Calculations on rhombohedral As2Ga4InSb3 in R3m (uniaxial strain ∥ [0001]: +0.75%) with DFT (PBEsol) (remark: without LO-TO splitting) yield a highest phonon wavenumber at q = 0 (without LO–TO splitting) of 247 cm^-1.
Calculations on tetragonal CdHgTe4Zn2 in I-4 with PET-OMAD-S (machine-learned potential) (remark: without LO-TO splitting) yield a highest phonon wavenumber at q = 0 (without LO–TO splitting) of 183 cm^-1.
Calculations on cubic AlIrNbNi in F-43m with PET-OMat-S (machine-learned potential) (remark: without LO-TO splitting) yield a highest phonon wavenumber at q = 0 (without LO–TO splitting) of 276 cm^-1.
Calculations on TlPF6 in R-3 with hybrid DFT (HSE06) (remark: without LO-TO splitting) yield a highest phonon wavenumber at q = 0 (without LO–TO splitting) of 824 cm^-1.
With DFT (PBEsol), we obtain for rhombohedral AgF6Ta in R-3m (remark: without LO-TO splitting) a highest phonon wavenumber at q = 0 (without LO–TO splitting) of 682 cm^-1.
Calculations on cubic BaCdMoO6Sr in F-43m (cell parameters taken from BaSrZnMoO6) with DFT (PBEsol) (remark: without LO-TO splitting) yield a highest phonon wavenumber at q = 0 (without LO–TO splitting) of 926 cm^-1.
With PET-MAD-S 1.6 (machine-learned potential), we obtain for cubic Cu4RhZn in F-43m (remark: without LO-TO splitting) a highest phonon wavenumber at q = 0 (without LO–TO splitting) of 388 cm^-1.
With r2SCAN+D3(BJ)-ATM, we obtain for SrCa3O4 in Pm-3m (+3% biaxial strain in the (001) plane) (remark: without LO-TO splitting) a highest phonon wavenumber at q = 0 (without LO–TO splitting) of 432 cm^-1.
With DFT (PBEsol), we obtain for hexagonal AgGaZr in P-6m2 (remark: without LO-TO splitting) a highest phonon wavenumber at q = 0 (without LO–TO splitting) of 219 cm^-1.
Calculations on rhombohedral BSeTiZr in R3m with DFT (PBEsol) (remark: without LO-TO splitting) yield a highest phonon wavenumber at q = 0 (without LO–TO splitting) of 548 cm^-1.
With PET-OMat-S (machine-learned potential), we obtain for BeGePAs in I212121 (remark: without LO-TO splitting) a highest phonon wavenumber at q = 0 (without LO–TO splitting) of 566 cm^-1.
With DFT (r2SCAN), we obtain for Sn4Pb in I4/m (remark: without LO-TO splitting) a highest phonon wavenumber at q = 0 (without LO–TO splitting) of 70 cm^-1.
With DFT (PBEsol), we obtain for MgAs2O6 in C2/m (remark: without LO-TO splitting) a highest phonon wavenumber at q = 0 (without LO–TO splitting) of 938 cm^-1.
With DFT (PBEsol), we obtain for monoclinic Cu2GeHgS2Te2 in C2 (ε_biax = +2% in the (010) plane, all other strains zero) (remark: without LO-TO splitting) a highest phonon wavenumber at q = 0 (without LO–TO splitting) of 306 cm^-1.
Calculations on TaPd2Pt in P4/mmm (on the lattice of VPd2Pt) with HISS (remark: without LO-TO splitting) yield a highest phonon wavenumber at q = 0 (without LO–TO splitting) of 217 cm^-1.
With r2SCAN+rVV10, we obtain for orthorhombic ordered CdS0.5Te0.5 in Pmn21 (remark: without LO-TO splitting) a highest phonon wavenumber at q = 0 (without LO–TO splitting) of 273 cm^-1.
Calculations on tetragonal HfSiTi in I4/mmm with PET-OMat-S (machine-learned potential) (remark: without LO-TO splitting) yield a highest phonon wavenumber at q = 0 (without LO–TO splitting) of 340 cm^-1.
With PET-OMat-S (machine-learned potential), we obtain for hexagonal InPt2Sc in P63/mmc (remark: without LO-TO splitting) a highest phonon wavenumber at q = 0 (without LO–TO splitting) of 214 cm^-1.
Calculations on rhombohedral F6ScTl in R-3 (uniaxial strain ∥ [0001]: +3.6%) with DFT (PBEsol) (remark: without LO-TO splitting) yield a highest phonon wavenumber at q = 0 (without LO–TO splitting) of 574 cm^-1.
With DFT-LDA, we obtain for cubic F4Sn in I-43m (remark: without LO-TO splitting) a highest phonon wavenumber at q = 0 (without LO–TO splitting) of 586 cm^-1.
Calculations on triclinic Al2BaSe6Si in P1 ((010) in-plane biaxial strain of -1.2%) with hybrid DFT (HSE06) (remark: without LO-TO splitting) yield a highest phonon wavenumber at q = 0 (without LO–TO splitting) of 451 cm^-1.
Calculations on Cr3Si-type Mo3Sn with PET-MAD-S 1.6 (machine-learned potential) (remark: without LO-TO splitting) yield a highest phonon wavenumber at q = 0 (without LO–TO splitting) of 234 cm^-1.
Calculations on cubic C2N4Si in Pn-3m with DFT (r2SCAN) (remark: without LO-TO splitting) yield a highest phonon wavenumber at q = 0 (without LO–TO splitting) of 2459 cm^-1.
With DFT (PBEsol), we obtain for monoclinic BeMg2S3 in Cc (remark: without LO-TO splitting) a highest phonon wavenumber at q = 0 (without LO–TO splitting) of 519 cm^-1.
Calculations on Zr3Bi2 in R-3m (on the lattice of Ti3Bi2) with DFT (r2SCAN) (remark: without LO-TO splitting) yield a highest phonon wavenumber at q = 0 (without LO–TO splitting) of 287 cm^-1.
Calculations on TiAl3-type Pd3In in I4/mmm (at 5 GPa) with vdW-DF2 (remark: without LO-TO splitting) yield a highest phonon wavenumber at q = 0 (without LO–TO splitting) of 181 cm^-1.
With hybrid DFT (HSE06), we obtain for orthorhombic Ir5Mo in Cmmm (remark: without LO-TO splitting) a highest phonon wavenumber at q = 0 (without LO–TO splitting) of 239 cm^-1.
With DFT (r2SCAN), we obtain for FePd2Rh in I-4m2 (at 4 GPa) (remark: without LO-TO splitting) a highest phonon wavenumber at q = 0 (without LO–TO splitting) of 230 cm^-1.
Calculations on AlIn3N4 in P-43m with GFN1-xTB (tight binding) (remark: without LO-TO splitting) yield a highest phonon wavenumber at q = 0 (without LO–TO splitting) of 461 cm^-1.
With hybrid DFT (HSE06), we obtain for hexagonal AlHfNi6 in P-6m2 (remark: without LO-TO splitting) a highest phonon wavenumber at q = 0 (without LO–TO splitting) of 295 cm^-1.
With DFT (r2SCAN), we obtain for orthorhombic BaSb2SnZn in Cmc21 (at 3 GPa) (remark: without LO-TO splitting) a highest phonon wavenumber at q = 0 (without LO–TO splitting) of 162 cm^-1.
With DFT (PBEsol), we obtain for hexagonal PdSiTi in P63mc (remark: without LO-TO splitting) a highest phonon wavenumber at q = 0 (without LO–TO splitting) of 345 cm^-1.